First-principles data

We ran r2SCAN+rVV10 on the reaction Si-O + HCl → Si-Cl + H-O of one molecule with one Si-O bond in amorphous Zn2SiO4 (at one 1.66 Å bond picked for a low transition state and for a low product, with the attacked Si bonded to 4 O, and the leaving O to 1 Si and 2 Zn at angles of 125° and 130° to the bond, before the molecule comes) (remark: a learned potential made the glass) and found that its net atomic charge on the attacked Si (Bader) is 3.22 e and its partial charge (Bader) on the leaving O is -1.47 e.
We ran r2SCAN+rVV10 on the reaction Si-N + H2 → Si-H + H-N of one molecule with one Si-N bond in Si4O5N2 (amorphous) (with the molecule beside the bond before reaction, for one typical 1.74 Å Si–N bond, attacked Si bonded to 2 O and 2 N, leaving N to 3 Si at 115° and 126° to the bond) (remark: a learned potential made the glass) and found that its net atomic charge on the attacked Si (Bader) is 3.20 e, its partial charge (Bader) on the leaving N is -2.33 e, its q_Bader(attacking H of the molecule) is 0.00 e and its QTAIM charge of the transferred H atom is 0.00 e.